## Cs2IrPdO6 (P-3m1), neutral Cs interstitial, 30-atom cell
hybrid DFT (HSE06) results
remark: not the ground state
net spin magnetization integrated over the cell: 8 μ_B
largest local magnetic moment (spin contribution): 1.353 μ_B

## beta-diniobium carbide, substitutional boron on the carbon site (B_{C}) (site 2 of 2), 1 in 9
DFT-PBEsol results
N(E) within ~0.4 eV of EF: 0.533 states/eV per atom

## Mg2WMoO6 (R3), Ca substituting for Mg (site 1 of 2), 1 in 8
DFT-PBEsol results
N(E) within ~0.4 eV of EF: 0.390 states/eV per atom
spin polarisation in the vicinity of the Fermi level: -23.35 %
net spin magnetization integrated over the cell: 7.958 μ_B
largest local magnetic moment (spin contribution): 1.434 μ_B

## ZrTaNb (Cm)
PBEsol+DMFT results
largest paramagnetic-state d-shell local moment at long times: 0.190 μ_B
maximum short-time (τ = 0) d-shell moment: 1.752 μ_B
effective mass enhancement: 1.055

## TiTa4W5 (110) surface (P4/mmm), 9.0 Å film
DFT-PBEsol results
N(E) within ~0.2 eV of EF: 0.937 states/eV per atom

## HfScZnAl3 (R3m)
hybrid DFT (HSE06) results
N(E) within ~0.4 eV of EF: 0.463 states/eV per atom

## ZrVO4 (P2/c)
r²SCAN+D3(BJ)-ATM results
largest local magnetic moment (spin contribution): 0.828 μ_B

## YScTa2O8 (C2), substitutional phosphorus on the oxygen site (P_{O}) (site 4 of 4), 1 in 16
hybrid DFT (HSE06) results
remark: doubtful
theoretical largest Eg near the Fermi energy: 1.537 eV

## In2B2PAs3 (Cm)
DFT (LDA) results
remark: doubtful: it includes the strain energy of another functional's geometry
heat of formation: 0.18 eV atom⁻¹

## Ta2CrC3 (P-3m1), neutral Cr vacancy, 48-atom cell, from the pure elements
hybrid DFT (HSE06) results
remark: doubtful: it includes the strain energy of another functional's geometry
formation energy: 4.61 eV

## Cr2Co (I4/mmm)
DFT-PBEsol results
heat of formation: 0.07 eV atom⁻¹

## GaAlBN3 (P21), neutral missing gallium atom (V_{Ga}), 36-atom cell, from the pure elements
MS1 results
remark: doubtful: it includes the strain energy of another functional's geometry
formation energy: 5.25 eV

## MnAu7 (I4/mmm), neutral Au vacancy (site 2 of 3), 32-atom cell, Au-rich
DFT (r2SCAN) results
remark: doubtful: it includes the strain energy of another functional's geometry
formation energy: 0.31 eV

## La3Pt2Cu4 (C2/m)
MACE-MPA-0 (machine-learned potential) results
heat of formation: -0.60 eV atom⁻¹

## Ga2STe2 (100) surface (Imm2), 10.3 Å film
r²SCAN+SOC results
remark: doubtful: it includes the strain energy of another functional's geometry
specific surface energy: 0.35 J/m2

## CsKS (100) surface (P4/nmm), 10.1 Å film
DFT (LDA) results
valence band maximum below the vacuum level: 3.17 eV